First-principles data

Compound & Space group & Case & Theory & Einstein frequency along the stiffest axis (all other atoms fixed) [cm⁻¹] & ν̃_E (intermediate-stiffness axis, all other atoms fixed) [cm⁻¹] & Einstein-oscillator wavenumber ν̃_E for one atom vibrating along its axis of smallest force constant in an otherwise rigid lattice [cm⁻¹] \\
\hline
wurtzite AlN & P6$_{3}$mc & C$_{N}$–V$_{N}$ pair, charge +3, Cs symmetry, atom: the defect's C, with 4 Al as neighbours & r²SCAN & 788 & 567 & 476 \\
monoclinic HfO2 & P21/c & Ba on Hf's site next to S on O's site, charge +2, at a 3-fold site of O, C1 symmetry, atom: the defect's S, with 2 O, 3 Hf and 1 Ba as neighbours & r²SCAN & 544 & 478 & 405 \\
C & Fd-3m & S on C's site next to S on C's site, charge 0, C2h but nearly D3d symmetry, atom: the other of the defect's two S, with 1 S and 3 C as neighbours & r²SCAN & 1010 & 494 & 473 \\